Computed values

Calculations on Ga2AlSbAs2 in Cm (-1% biaxial strain in the (001) plane) with GGA-PBEsol yield a hole effective mass (harmonic mean over directions) of 0.106 m_e, an E(ε) − E(0) of 1.916 meV/atom and an average in-plane normal stress (+ tensile, − compressive) of -1.204 GPa.
Calculations on ordered Hf₀.₅Zr₀.₅Cl₄ in P2 with PBE+D3(BJ) (remark: doubtful) yield a hole effective mass (harmonic mean over directions) of 2.102 m_e.
With r2SCAN meta-GGA, we obtain for Mg₂Cd₂ZnHgTe₆ in C2 (biaxially strained by +0.5% in the (100) plane) a hole effective mass (harmonic mean over directions) of 0.260 m_e, an E(ε) − E(0) of 0.218 meV/atom and an average in-plane normal stress (+ tensile, − compressive) of 0.208 GPa.
Calculations on ordered In₀.₂₅Ga₀.₇₅Se₀.₇₅S₀.₂₅ in P3m1 (under an applied pressure of 1.5 GPa) with PBEsol+D3(BJ) yield a hole effective mass (harmonic mean over directions) of 0.179 m_e.
Calculations on Al₃P₂As in Imm2 with r2SCAN+D3(BJ) yield a hole effective mass (harmonic mean over directions) of 0.337 m_e.
Calculations on a 2D sheet of Sb₂SeTe₂ (both in-plane lattice constants changed by +2.4%) with DFT-LDA yield a hole effective mass (harmonic mean over directions) of 0.514 m_e.
Calculations on B3N2P in Imm2 (-1.6% uniaxial strain along [100]) with GGA-PBE (remark: doubtful) yield a hole effective mass (harmonic mean over directions) of 0.338 m_e.
Calculations on ordered Ba₀.₅Sr₀.₅HfO₃ in Imm2 (+3.38% [100]/[010] shear strain) with MS2 (remark: doubtful) yield a hole effective mass (harmonic mean over directions) of 2.355 m_e.
Calculations on BaCu₂O₂ in I4₁/amd with LDA+U yield a hole effective mass (harmonic mean over directions) of 0.851 m_e.
With revPBE, we obtain for Ga2AlP2Sb in Imm2 a hole effective mass (harmonic mean over directions) of 0.200 m_e.
Calculations on orthorhombic ZnSiN2 in Pna21 (-0.5% biaxial strain in the (001) plane) with r2SCAN meta-GGA yield a hole effective mass (harmonic mean over directions) of 1.210 m_e, an E(ε) − E(0) of 0.919 meV/atom and an average in-plane normal stress (+ tensile, − compressive) of -2.437 GPa.
With GGA-PBE, we obtain for Na₂YAuCl₆ in Fm3̄m a hole effective mass (harmonic mean over directions) of 0.825 m_e.
Calculations on Sc₆Se₂Te₇ in C2/m with DFT-LDA yield a hole effective mass (harmonic mean over directions) of 0.246 m_e.
Calculations on LuGaYN₃ in Imm2 with GGA-PBE (remark: doubtful) yield a hole effective mass (harmonic mean over directions) of 0.496 m_e.
Calculations on ordered Ge₀.₂₅Si₀.₇₅O₂ in P2/m (biaxially strained by -1% in the (001) plane) with GGA-PBEsol yield a hole effective mass (harmonic mean over directions) of 1.311 m_e.
With vdW-DF, we obtain for Pb4Sn3Se7 in R-3m (remark: doubtful) a hole effective mass (harmonic mean over directions) of 0.132 m_e.
Calculations on Pb₂BiTaO₆ in Pmm2 (under an applied pressure of 1.5 GPa) with GGA-PBE (remark: doubtful) yield a hole effective mass (harmonic mean over directions) of 1.399 m_e.
With GGA-PBEsol, we obtain for CaMgCl₄ in P4/mmm (remark: doubtful) a hole effective mass (harmonic mean over directions) of 0.920 m_e.
Experiment gives HgI2 (phase not stated) a hole mass of 1.03 m_e (single crystal, in the basal plane, 1.2 K, cyclotron resonance). With r2SCAN+D4, we obtain for α-HgI2 in P42/nmc a hole effective mass (harmonic mean over directions) of 0.504 m_e.
With PBE+U, we obtain for SrCaZr2O6 in Cmmm a hole effective mass (harmonic mean over directions) of 1.288 m_e.
Calculations on ScGaO₃ in C2/m with GGA-PBE (remark: doubtful) yield a hole effective mass (harmonic mean over directions) of 2.093 m_e.
With DFT-LDA, we obtain for ordered AlTe₀.₅Se₀.₂₅S₀.₂₅ in P31m a hole effective mass (harmonic mean over directions) of 0.336 m_e.
Calculations on SnSi₁₁ in C2 (cell parameters taken from GeSi₁₁) with GGA-PBE yield a hole effective mass (harmonic mean over directions) of 0.218 m_e.
With PBE+SOC, we obtain for ordered Rb₀.₅K₀.₅H in P4/mmm a hole effective mass (harmonic mean over directions) of 0.954 m_e.
With r2SCAN meta-GGA, we obtain for Al₃As₂Sb in Cm (biaxially strained by +3% in the (001) plane) a hole effective mass (harmonic mean over directions) of 0.253 m_e, an E(ε) − E(0) of 16.64 meV/atom and an average in-plane normal stress (+ tensile, − compressive) of 3.463 GPa.
Calculations on La₂Si₂O₇ in P2₁/m (biaxially strained by +1.5% in the (001) plane) with r2SCAN meta-GGA yield a hole effective mass (harmonic mean over directions) of 1.992 m_e.
Calculations on LuScTa₂Se₈ in Cm (biaxially strained by -3% in the (010) plane) with GGA-PBE yield a hole effective mass (harmonic mean over directions) of 0.414 m_e, an E(ε) − E(0) of 12.57 meV/atom and an average in-plane normal stress (+ tensile, − compressive) of -2.499 GPa.
With GGA-PBEsol, we obtain for Sn₃PtS₇Se in R3m (uniaxial strain ∥ [0001]: +1%) a hole effective mass (harmonic mean over directions) of 0.886 m_e, an E(ε) − E(0) of 0.673 meV/atom and a stress along the uniaxial loading direction (positive for tension) of 0.936 GPa.
Calculations on ordered In₀.₂₅Al₀.₅Ga₀.₂₅P₀.₇₅Sb₀.₂₅ in P1 with r2SCAN meta-GGA yield a hole effective mass (harmonic mean over directions) of 0.256 m_e.
Calculations on ordered LiTa₀.₅Nb₀.₅O₃ in C2 (uniaxial strain ∥ [010]: -0.5%) with GGA-PBE yield a hole effective mass (harmonic mean over directions) of 1.587 m_e, an E(ε) − E(0) of 0.222 meV/atom and a stress along the uniaxial loading direction (positive for tension) of -0.771 GPa.
Calculations on ordered ScAl₀.₅Ga₀.₅O₃ in R3 with PW91 yield a hole effective mass (harmonic mean over directions) of 1.610 m_e.
Calculations on ordered In₀.₅Al₀.₅N in Cm with DFT-LDA yield a hole effective mass (harmonic mean over directions) of 0.422 m_e.